compound  symmetry  functional  absorption of a small sphere in water (400 to 700 nm) [μm²/μm³]  absorption of a small sphere in water (700 to 1350 nm) [μm²/μm³]
La₃Zn₃In₂  Cmcm  r²SCAN  18  4.9
LuAg₆O₈Cl  Fm3̄m  r²SCAN  18  12